Calculated properties

AlB2-type CrB2 (space group P6/mmm), (10-11) surface, 5.8 Å film / PBEsol / work function 5.10 eV [experiment: CrB2 (P6/mmm): work function 3.36 eV (thermionic constant term, thermionic emission)]
Sc4PtIn3 (space group P4/mmm), (110) surface, 9.1 Å film / BEEF-vdW (remark: doubtful: it includes the strain energy of another functional's geometry) / surface energy 0.99 J/m²
rubidium rhodium fluoride Rb2RhF6 (space group P-3m1, No. 164) / vdW-DF-C09 / largest spin moment on one atom 0.639 μB
ytterbium iron sulfide Yb2FeS4 (space group I4_1/amd, No. 141), cobalt replacing iron (Co_Fe), 1 out of 4 / PBEsol / density of states within about 0.4 eV of the Fermi level 3.046 states/eV per atom / spin polarisation near the Fermi level 30.61 % / net spin moment of the cell 13.9 μB / largest spin moment on one atom 3.266 μB
NiNbGe2 (space group P4/nmm), neutral Ge vacancy (4-fold site), 32-atom cell / PBEsol / mean outward shift of the defect site's first shell of neighbours -0.155 Å / largest shift of a host atom 0.157 Å
yttrium scandium aluminum nitride YScAl2N4 (space group R3m, No. 160), lead replacing yttrium (Pb_Y), 1 out of 4 / BLYP (remark: doubtful: it includes the strain energy of another functional's geometry) / substitution energy 6.25 eV
Hf5S8 (space group R-3m), Br substituting for S (3-fold site), 1 in 16 / PBEsol / substitution energy 0.57 eV
K5LiSb2 (space group R-3m) / PET-OMAD-S+D3(BJ) (machine-learned potential) / formation energy -0.47 eV per atom